DFT results

| Formula | Space group | Case | expt. | Method | Remark | Result |
|---|---|---|---|---|---|---|
| CuAu-ordered GaInSb2 | - | - | Ga0.5In0.5Sb (alloy, F-43m): band gap 0.43 eV | TPSS | - | calculated band gap Eg 0.00 eV |
| Co6TiTa | P-6m2 | - | - | MACE-MPA-0 (machine-learned potential) | - | G_VRH 84.45 GPa; VRH Young's modulus 222.9 GPa; second-order elastic constant C11 357.6 GPa; second-order elastic constant C12 162.6 GPa; second-order elastic constant C13 126.6 GPa; second-order elastic constant C33 315.5 GPa |
| Sr2BiTaO6 | R-3 | - | - | DFT-PBEsol | - | lattice parameter a 5.994 Å; unit-cell edge length c 14.19 Å; crystallographic density Dx 7.463 g/cc; ⟨dNN⟩ 2.125 Å; shortest Ta–neighbor distance in the first coordination shell 1.995 Å; maximum distance from Ta to its first-shell neighbors 1.995 Å |
| Ga5AlAs6 | P3m1 | - | - | rSCAN | - | calculated smallest direct gap 1.063 eV |
| HfGeTi2O8 | Pmm2 | - | - | DFT-PBEsol | - | formation enthalpy -2.73 eV per atom |
| RuNi | P4/mmm | on the lattice of NiFe | - | DFT-PBEsol | - | ⟨dNN⟩ 2.474 Å; mean distance d_avg of the 12 nearest atoms from the Ru site 2.480 Å |
| RbF | F-43m | - | RbF (rock salt, Fm-3m): band gap 10.3 eV (mostly low-temperature values) | GW (G0W0@PBE) | - | calculated smallest direct gap 8.425 eV |
| Lu4PtAuAg2 | R-3m | - | - | DFT-r2SCAN | doubtful: it includes the strain energy of another functional's geometry | formation enthalpy -0.79 eV per atom |